First-principles data

When the band of the bend of CH bonded to two C and Hf (mixed with the C-C stretch of CH bonded to two C and Hf; the 4th highest in wavenumber of 6 such; 2 modes per cell) at the reacting site after the step O-H* + HfCp(NMe2)3 → O-Hf(C5H5)(NMe2)2* + HNMe2 on Q³ α-cristobalite SiO$_{2}$(101) surface (4.9 SiOH nm⁻²) (1.6 nm² cell) is calculated with rev-vdW-DF2 (remark: not checked against measurements; the product may have lower forms), the IR intensity per cell with the field normal to the surface is 0.3 km/mol.
When the band of the bend of SiH bonded to Cl and two Si (the higher in wavenumber of 2 such; one mode per cell) at the reacting site before the step Cl* + H* → HCl(g) (with one atom from each of two neighbouring top atoms that aren't dimerised (SiH-Cl and GeH-H); each site atom also has an outer H) on Si(001)-(2×1) surface terminated with hydrogen except at the reaction site (2.4 nm² cell) is calculated with rev-vdW-DF2 (remark: not checked against measurements), the IR intensity per cell with the field normal to the surface is 14 km/mol.
We ran rev-vdW-DF2 on the band of the symmetric N-C stretch of CH3 bonded to N (mixed with the rock of CH3 bonded to N; 3 modes per cell) at the reacting site after the step N-H* + Hf(NMe2)4 → N-Hf(NMe2)3* + HNMe2 on β-Si3N4(0001) with 6.0 NH2 and 6.0 NH per nm² (1.5 nm² cell) (remark: not checked against measurements; the product may have lower forms) and found that its IR intensity per cell with the field normal to the surface is 7.5 km/mol.
We ran PBEsol on the band of the O-H stretch of hydrogen-bonded OH bonded to two Al (one mode per cell) at the reacting site after the step O-MoF5* + H2O → O-MoF4(OH)* + HF (earlier: MoF6 binds at O-H and loses F as HF) on hydroxylated α-Al2O3(0001), with 15.3 bridging OH per nm² (1.4 nm² cell) (remark: not checked against measurements; the product may have lower forms) and found that its IR intensity per cell with the field normal to the surface is 110 km/mol.
We ran PBEsol on the band of the symmetric Ge-H stretch of GeH3 bonded to Si (one mode per cell) at the reacting site after the step GeH4(g) → GeH3* + H* (at the two atoms of one dimer (bare Si and bare Si)) on clean Si0.5Ge0.5(001)-2×1 (2.5 nm² cell) (remark: not checked against measurements; the product may have lower forms; rough, from few k-points) and found that its IR intensity per cell summed over both in-plane directions is 76 km/mol.
We ran rev-vdW-DF2 on the band of the antisymmetric N-H stretch of weakly hydrogen-bonded NH2 bonded to Al (6 modes per cell) at the reacting site before the step N-H* + MoO2Cl2 → N-MoO2Cl* + HCl on AlN(10$\bar{1}$0) surface with each top-layer Al capped by one NH$_{2}$ and each top-layer N by one H (0.9 nm² cell) (remark: not checked against measurements) and found that its IR intensity per cell with the field normal to the surface is 2.0 km/mol.
When the band of the Mo-C stretch of C bonded to Mo and O (one mode per cell) at the reacting site after the step Mo(CO)6 → Mo(CO)5* + CO on hydroxylated monoclinic HfO2(-111), with 2.3 terminal OH and 2.3 bridging OH per nm² (1.3 nm² cell) is calculated with PBEsol (remark: not checked against measurements; the product may have lower forms; rough, from few k-points), the IR intensity per cell summed over both in-plane directions is 8.1 km/mol.